Crystal & Symmetry & Case & Method & Calculated widest gap near the Fermi level [eV] & Calculated gap between filled and empty levels [eV] & Net spin moment of the cell [μB] & Largest spin moment on one atom [μB] \\
\hline
strontium orthogermanate (Sr$_{2}$GeO$_{4}$) & P2$_{1}$/c & P atom occupying an O lattice site (site 1 of 4), 1 in every 16 substituted & HSE06 & 1.760 & 1.760 & 1 & 0.402 \\